Simulation summary

At the HSE level, HfTiAg10 in I4/mmm (-0.5% uniaxial strain along [001]) shows a DOS within ~0.4 eV of E$_{F}$ of 0.469 states/eV per atom, a ΔE vs. the undeformed cell of 0.044 meV atom⁻¹ and a uniaxial stress (+ tensile, − compressive) of -0.284 GPa. According to PET-MAD-S 1.6 (machine-learned potential), Al$_{3}$IrTa$_{2}$ in #194 has a G$_{VRH}$ of 99.12 GPa, a modulus of elasticity (Hill average) of 248.0 GPa, an elastic stiffness coefficient c$_{11}$ of 299.6 GPa, an elastic stiffness coefficient c$_{12}$ of 111.1 GPa, an elastic stiffness coefficient c$_{13}$ of 86.19 GPa and an elastic stiffness coefficient c$_{33}$ of 328.9 GPa. According to MACE-MPA-0+D3(BJ) (machine-learned potential), HfSc$_{2}$SrO$_{6}$ in #148 has a lowest optical phonon frequency at Γ (imaginary shown as negative) of 92.82 1/cm. According to rev-vdW-DF2, monoclinic NbWTe5 in P2_1/m, No. 11 has an E$_{f}$ of -0.2 eV/atom.